According to r2SCAN, TiWRe2 (R-3m) has a net spin moment of 0.00 Bohr magnetons per atom.